DFT results

r2SCAN+rVV10 run on amorphous SiO2 with 4.1 OH per nm², reaction O-H* + O-Ni(C5H5)* → (O)2Ni* + CpH (later ligand exchange; following O-H* + NiCp2 → O-Ni(C5H5)* + CpH; the grafted Ni is bonded to one O and one OH of the surface), 1.45 nm² cell (remark: this method missed its lab check on barriers; a higher saddle may lie on the way; a lower path may exist; one patch of a glass that a learned potential made) finished: activation barrier = 1.20 eV, reverse barrier height with respect to the products in their adsorbed state = 0.55 eV, overall energy barrier including desorption (largest rise from any state to a later one) = 1.99 eV